MoPd2Au2 in P-3m1 by DFT-r2SCAN -> K0 175 GPa
Sr2Pd9Al16 in Immm by DFT-r2SCAN -> K0 110 GPa
Ta3WMo8 in Immm by DFT-r2SCAN -> K0 262 GPa
ZnSiF6 in P-31c by DFT-r2SCAN -> K0 51 GPa
TiTa3Ir4 in P4/mmm by DFT-r2SCAN -> K0 285 GPa
Fe8Pt in I4/mmm by DFT-r2SCAN -> K0 191 GPa
Cs2NaAlSb2 in Ibam by r2SCAN+rVV10 -> K0 19 GPa
half-Heusler MnAuSb by DFT-r2SCAN -> K0 87 GPa
MgCrO4 in Cmcm by DFT-r2SCAN -> K0 72 GPa
Y3Fe4B4C3 in I4/mmm by DFT-r2SCAN -> K0 123 GPa
Y4Cu3Au in Pmm2 by DFT-r2SCAN -> K0 75 GPa
Sc2Te2S2O13 in P-1 by DFT-r2SCAN -> K0 41 GPa